Calculated properties

formula; space group; case; method; remark; result
cubic Mo (molybdenum); Im-3m, no. 229; H-N interstitial pair, 108-site supercell, 3.03 Å apart, sharing 1 host neighbour, H beside 4 Mo, N beside 6 Mo; DFT (r2SCAN); "not checked against measurements; the interaction reaches far, so further shells and periodic images may matter"; E_bind (> 0 attractive, < 0 repulsive) -0.098 eV
a-WO3 surface (4.1 OH nm⁻²) representing the native oxide of tungsten; -; tetrakis(ethylmethylamido)hafnium adsorbed, 1.46 nm² cell; r2SCAN+rVV10; "not checked against measurements; one patch of a glass that a learned potential made"; molecular E_ads, negative for exothermic adsorption -1.91 eV
C49 hafnium disilicide; Cmcm, no. 63; r2SCAN structure, axes c < a < b; r2SCAN + SOC + Boltzmann transport with a constant mean free path; "the same calculation in r2SCAN missed its lab check; so anisotropic that a polycrystal's value can lie far from the mean"; "ordinary low-field Hall coefficient RH for B ∥ a at 295 K (negative for electrons) -20.8 ×10⁻¹⁰ m³/C; ordinary Hall coefficient for B ∥ b and ωcτ ≪ 1 at 295 K (RH < 0 for electrons) -6.69 ×10⁻¹⁰ m³/C; weak-field ordinary Hall constant at 295 K for a c-axis field (positive if hole-like) -22.3 ×10⁻¹⁰ m³/C; ordinary RH at 295 K (low-field limit, directional average, negative if electron-like) -16.6 ×10⁻¹⁰ m³/C"
β-Si3N4(0001) termination carrying 6.0 NH2 + 6.0 NH per nm²; -; "F atom (bonded to Si of the surface; accepting an H bond from N) of reacted MoF6 (split into F5H2MoN (with NH2 from the slab, with no bond to the surface) and F (on Si)), coverage 0.67 per nm²"; HSE06 ΔSCF on r2SCAN+rVV10 geometries; "not checked against measurements; other products may be lower"; ΔBE(F 1s) vs. F bonded to Mo in MoF6(g) -3.57 eV
a Ga vacancy with added 3 H near the interface of amorphous Al2O3 on amorphous InGaZnO4; -; 0.4 Å into the amorphous InGaZnO4 from interface 1; HISS; "one site in one model; the defect moves or rebonds away from this site; includes a wider rearrangement of the stack; not checked against measurements"; "total energy gain from adding 3 free H atoms, charge state +3 throughout 13.45 eV; binding energy of 3 H relative to free atoms (positive = bound), with the Fermi level at the valence band maximum of amorphous InGaZnO4 16.06 eV"
gas-phase ion-pair formation e⁻ + ScCp3 → ScCp2⁺ + Cp⁻ + e⁻; -; -; ωB97M-V//ωB97X-D3(BJ); not checked against measurements; 0 K thermochemical threshold energy 6.40 eV
substitutional Ru on the Nb site in amorphous NbN; -; mean over sites; DFT (r2SCAN); "not checked against measurements; a learned potential made the glass"; substitutional energy with respect to bulk ruthenium and bulk niobium 2.30 eV
low-density amorphous structure of InGaZnO4 at 5.53 grams per cubic centimetre; -; O atom (bonded to 2 Ga and 1 Zn at 1.82 to 2.01 Å), defect-free, quenched sample 6; LAK on r2SCAN geometries; "such values missed their lab check; a learned potential made the glass"; ¹⁷O quadrupole coupling C_Q (eQV_zz/h) 4.43 MHz
TaI2(a) + H(a) → TaI(a) + HI(a) on an ε-TaN(10-11) slab terminated by N atoms; -; -; optB88-vdW//rev-vdW-DF2; this method puts whole depositions too far uphill; energy of reaction with all species adsorbed separately 2.32 eV
BN; F-43m; Sb on B's site, charge +2, no free-carrier scattering, 1e20 defects/cm³, 300 K, relaxation-time approximation; HSE06 (partly with r2SCAN force constants) + T-matrix and Boltzmann transport; "the same calculation in r2SCAN missed its lab check on dopants that give free carriers; the defect's scattering is probably a little low; from a small supercell, whose images affect the defect strongly"; "upper cutoff frequency for 50% of the cumulative phonon thermal conductivity 12 THz; phonon mean free path ℓ at which the normalised accumulated κ is 50% 84 nm"
clean tungsten (110) surface; -; "reaction Mo(NMe2)4 → C8H23MoN4* + H* (by C-H scission; Mo(NMe2)4 = tetrakis(dimethylamido)molybdenum) at a full inhibitor layer of acetylacetone (enol) (bound by Hacac → C5H7O2* + ½ H2; 2.7 per nm²), 1.48 nm² cell"; r2SCAN+rVV10; -; "TS bond length of the reacting C–H pair 1.64 Å; TS bond length of the reacting H–W pair 1.94 Å; TS bond length of the reacting C–W pair 3.01 Å"
Fd-3m Ge_(1−x)Ga_x with x = 1.56% (6.8×10²⁰ substitutional Ga atoms per cm³); -; periodic array of neutral dopants, at the undoped r2SCAN lattice, no spin-orbit coupling, conduction band edge taken at L; HSE06 on r2SCAN geometries; "not checked against measurements; the band edge that is followed isn't the host's outermost in this method"; calculated band gap of the pristine host 0.734 eV